DFT results

BaPd6Ge4 [P-6m2] | r2SCAN | nearest neighbours (Pd–Ge) 2.55 Å | nearest neighbours (Ba–Ge) 3.28 Å
Al2 La1 Rh3 [P6/mmm] | r2SCAN | bulk modulus 146 GPa
CsLiFe2Br8 [C2/m] | r2SCAN+U+rVV10 | distance to the next valence band of its spin 0.05 eV
Ag5BiS4 [Immm] | r2SCAN | calculated least direct gap with spin-orbit coupling 0.61 eV
NbCuGe [Pnma] | r2SCAN | reflectance (450 nm) 49 % | reflectance (550 nm) 51 % | reflectance (633 nm) 51 % | reflectance (650 nm) 51 %
Ru4Ir5Zn [P4/mmm] | r2SCAN | volume 13.9 Å³ per atom
Ag2 In1 Se4 Te1 [I-4m2] | r2SCAN | mean Bader basin volume (Ag) 19.7 Å³ | mean Bader basin volume (In) 18.3 Å³ | mean Bader basin volume (Te) 24.1 Å³ | mean Bader basin volume (Se) 26.1 Å³
Mg1 Pt1 Zn3 [Cmcm] | r2SCAN | mean Bader charge (Mg) 1.54 e | mean Bader charge (Pt) -1.50 e | mean Bader charge (Zn) -0.01 e
Ba2 In2 Sn1 [C2/m] | r2SCAN | absorption of a small sphere in water (400 to 700 nm) 17 μm²/μm³ | absorption of a small sphere in water (700 to 1350 nm) 5.9 μm²/μm³
Ba1 F6 Ga1 [R-3m] | r2SCAN | magnetisation 0.10 T | spin polarisation at Fermi level -100 %
F8 Pb2 Sn1 [C2/m] | r2SCAN | mean Bader charge (Pb) 1.66 e | mean Bader charge (Sn) 2.84 e | mean Bader charge (F) -0.77 e
Cs3 S6 Sr2 U1 [C2/m] | r2SCAN+rVV10 | field gradient Vzz (Sr) 3.46 ×10²¹ V/m² | field gradient's asymmetry (Sr) 0.17 | quadrupole coupling size (Sr) 25.5 MHz | highest NQR line (Sr) 4.24 MHz
RbPdH2 [Cmcm] | r2SCAN | unscreened plasma energy of free electrons 2.91 eV | least unscreened plasma energy over polarisations 0.73 eV | lowest plasmon 2.89 eV | interband onset 1.84 eV | width of clear window above plasmon 0.00 eV | sunlight absorbed by an opaque piece 70 %
MnGa2AlSe6 [C2/c] | r2SCAN | electrons per atom (filled shells, Mn 3d) 5.3 | band centre from the Fermi level (filled shells, Mn 3d) -3.42 eV | electrons per atom (filled shells, Ga 4s) 1.0 | band centre from the Fermi level (filled shells, Ga 4s) -7.73 eV | electrons per atom (filled shells, Ga 4p) 1.7 | electrons per atom (filled shells, Al 3p) 1.8
fcc La | r2SCAN | colour CIELAB (L*) 88 | colour CIELAB (a*) -1 | colour CIELAB (b*) -1 | colour CIELAB (C*) 2
Ba1 S6 U1 Zr1 [P-31c] | r2SCAN+rVV10 | electrons per atom (filled shells, S 3p) 4.6 | band centre from the valence band top (filled shells, S 3p) -1.67 eV
B2 In1 Ti2 [Cmmm] | r2SCAN | states at the Fermi level per eV per atom of its element (Ti 3d) 0.78 | states at the Fermi level per eV per atom of its element (In 5s) 0.008 | states at the Fermi level per eV per atom of its element (In 5p) 0.16 | states at the Fermi level per eV per atom of its element (B 2p) 0.068
Ca1 Ge1 Ir2 Ti1 [I-4m2] | r2SCAN | plasma frequency 3.53 eV | rms Fermi velocity 3.64 ×10⁵ m/s | resistivity times mean free path 15.3 ×10⁻¹⁶ Ω m² | lowest plasma frequency 3.50 eV | highest plasma frequency 3.57 eV | resistivity times mean free path along best axis 15.2 ×10⁻¹⁶ Ω m²
Ca4 Ge1 S5 [I4] | r2SCAN | energy above hull 54 meV/atom | cohesive energy 4.68 eV/atom | density 2.86 g/cm³
Fe4 Ga1 Ge1 Ir2 [P-4m2] | r2SCAN | site moments (Ir) 0.36 μB | site moments (Ga) -0.05 μB | site moments (Ge) -0.04 μB
Al1 Bi1 Br6 [P-1] | r2SCAN+SOC | valence spin splitting 0.00 meV | valence spin splitting coefficient α 0.00 eV Å | conduction spin splitting 0.00 meV | conduction spin splitting coefficient α 0.00 eV Å
Ac3 Ce1 Cs4 S8 [R-3m] | r2SCAN+rVV10 | mean Bader basin volume (Cs) 38.7 Å³ | mean Bader basin volume (Ce) 21.4 Å³ | mean Bader basin volume (Ac) 25.3 Å³ | mean Bader basin volume (S) 36.1 Å³
Al5 Nb1 Ni4 [P4/mmm] | r2SCAN | formation energy -0.62 eV per atom
La2 S6 Tl3 U1 [C2/m] | r2SCAN+rVV10 | volume 28.3 Å³ per atom
Bi3 F1 O4 [R-3m] | r2SCAN shifted to the HSE06 gap | refractive index at long wavelengths 2.32 | electronic permittivity 5.40 | refractive index at 589 nm 2.42 | birefringence at long wavelengths 0.052 | birefringence at 589 nm 0.057 | Abbe number 19
B2 ZrPd [Pm-3m] | r2SCAN | states at the Fermi level 1.08 per eV per atom
Ga1 Sc1 [P4/mmm] | r2SCAN | unscreened plasma energy of free electrons 4.13 eV | least unscreened plasma energy over polarisations 3.56 eV | lowest plasmon 14.32 eV | sunlight absorbed by an opaque piece 44 % | daylight through a 10 nm film 24 % | width of hyperbolic range 0.00 eV
Ag1 Ba2 Ga2 [C2/m] | r2SCAN | electrons per atom (filled shells, Ga 4p) 2.8 | band centre from the Fermi level (filled shells, Ga 4p) -1.45 eV
Ga14 In1 Mg1 [Amm2] | r2SCAN | states at the Fermi level per eV per atom of its element (In 5s) 0.11 | states at the Fermi level per eV per atom of its element (In 5p) 0.27 | states at the Fermi level per eV per atom of its element (Ga 4s) 0.11 | states at the Fermi level per eV per atom of its element (Ga 4p) 0.29
Al1 Ba2 Zn2 [C2/m] | r2SCAN | formation energy -0.20 eV per atom
B12 Ba1 Gd1 [P4/mmm] | r2SCAN | states at the Fermi level per eV per atom of its element (Ba 5d) 0.11 | states at the Fermi level per eV per atom of its element (Gd 5d) 0.35 | states at the Fermi level per eV per atom of its element (Gd 4f) 0.18 | states at the Fermi level per eV per atom of its element (B 2p) 0.042
Br8 Cs1 Ge2 La1 [P-1] | r2SCAN+rVV10 | calculated band gap 3.12 eV